Simulation summary

formula; system; functional; remark; lower-bound estimate of the decadic logarithm of the uptake-rate ratio of TiN(100) to SiO2 at 250 °C; lower-bound estimate of the decadic logarithm of the uptake-rate ratio of TiN(100) to SiO2 at 350 °C; upper limit of log10 of the uptake rate on TiN(100) over that on SiO2 at 250 °C; upper limit of log10 of the uptake rate on TiN(100) over that on SiO2 at 350 °C
bare TiN(100) versus amorphous SiO2 with 4.1 OH per nm²; "initial uptake of tricarbonyl(trimethylenemethane)ruthenium after the inhibitor acetylacetone (enol) (100 Pa; a full layer wherever it stays), precursor at 10 Pa"; transition-state theory on r2SCAN+rVV10 (no better than guessing on published processes); "this method missed its lab check on sticking probabilities; first steps on ideal surfaces, not a film's selectivity; one patch of a glass that a learned potential made; the limits are for a further step that takes 1 s or no time; the reference surface relaxed to a lower form; the slab has a lower form; this approach missed its lab check on selectivity; uptake on TiN(100) may be too low"; -25.7; -21.7; -24.2; -18.4